crystal & space group & system & functional & remark & result \\
\hline
reaction Rh(EtCp)(cod)(g) + 15 NH3(g) → Rh(s) + 15 HCN(g) + 51/2 H2(g) & - & cod: 1,5-cyclooctadiene & r²SCAN+rVV10//rev-vdW-DF2 & this method missed its lab check, putting depositions too far uphill & reaction energy from total electronic energies 36.93 eV; free energy change of the reaction at 200 °C, 1 bar of each gas 15.08 eV; free energy change of the reaction at 300 °C, 1 bar of each gas 11.76 eV; free energy change of the reaction at 400 °C, 1 bar of each gas 8.37 eV \\
dissociative attachment process e + RhS$_2$ → S + RhS⁻ in the gas phase & - & - & r²SCAN-D4//ωB97X-D3(BJ) & not checked against measurements; a ground state's spin is unsure; a species has a lower, rearranged form & reaction threshold energy from thermochemistry at 0 K 1.91 eV \\
dissociative attachment process e + TiF$_3$(NH$_3$) → F + TiF$_2$(NH$_3$)⁻ in the gas phase & - & - & r²SCAN-D4//ωB97X-D3(BJ) & not checked against measurements & reaction threshold energy from thermochemistry at 0 K 5.78 eV \\
MoSi$_2$ (C11b structure) with Si replaced by Co at the (112)[1-10] STGB & - & 1.22 solute atoms per nm² & GGA-PBEsol & the functionals differ on the solute's moment & magnetic moment of the Co impurity 0.47 Bohr magnetons \\
aqueous half-reaction [MoCl(OH)3(H2O)2] + e⁻ ⇌ [MoCl(OH)3(H2O)2]⁻ & - & - & r²SCAN-D4/SMD//B3LYP-D4 with no outer waters and a literature proton hydration energy & the same calculation in ωB97M-V/SMD missed its lab check; the method's mean absolute error on like measurements is 0.26 V; a structure keeps a stray imaginary mode & standard half-cell reduction potential versus SHE -1.22 V \\
gas-phase dissociative ionization e⁻ + Al(MeCp)Me2 → Al(MeCp)Me + CH3⁺ + 2 e⁻ & - & - & B2GP-PLYP-D3(BJ)//ωB97X-D3(BJ) & not checked against measurements & reaction threshold energy from thermochemistry at 0 K 13.01 eV \\
bond scission of adsorbed NC(O)O that gives NCO* and O* on copper (111) & - & - & RPBE//rev-vdW-DF2 & - & E$_{TS}$ − E$_{IS}$, with the adsorbed reactant as initial state 0.41 eV \\
Si$_2$W & I4/mmm, #139 & free-standing 0.39 nm thick (001) film, 3 atomic layers, both faces Si-terminated and cut 1.29 Å above the next W layer & RPBE on rescaled r²SCAN geometries & this method missed its lab check on elements' work functions & workfunction ϕ 4.48 eV \\
gaseous MoCl3(OiPr) & - & name: trichloro(isopropoxo)molybdenum & ωB97X-D3(BJ) & - & shortest distance from the central molybdenum atom to a ligand chlorine atom 2.242 Å; longest centre–ligand distance r$_{max}$(Mo–Cl) 2.254 Å; d(Mo–O) 1.826 Å; smallest ∠(Cl–Mo–Cl) 104 deg; maximum Cl-Mo-Cl angle 109 deg; smallest angle subtended at molybdenum by its chlorine and oxygen neighbours 107 deg \\
gas-phase reaction Al(Me-amd)Cl2 → AlCl2 + Me-amd & - & Me-amd: N,N'-dimethylacetamidinate & a collision-limit estimate on ωB97M-V//PBE0-D3(BJ) with Lindemann falloff & not checked against measurements & log10 of an upper bound on the rate constant in s⁻¹ at 300 °C, in 100 Pa of N$_2$ -27.7 \\
3C-SiC & F-43m & W on Si's site, charge +2, no free-carrier scattering & r²SCAN + T-matrix and Boltzmann transport & this method missed its lab check on dopants that give free carriers; the defect's scattering is probably a little low & number density of defects degrading the 300 K lattice thermal conductivity by 10% 1.1e+18 cm⁻³; number density of defects degrading the 300 K lattice thermal conductivity by 50% 3.2e+19 cm⁻³ \\
K2SrIn7 & Cmcm & r2SCAN structure, axes a < b < c & LAK + Boltzmann transport with a constant mean free path & the same calculation in r2SCAN missed its lab check & Hall carrier density at 295 K from the absolute value of the average Hall coefficient 0.995 ×10²² cm⁻³; Hall mobility at 295 K divided by the mean free path in nm 1.45 cm²/(V s) \\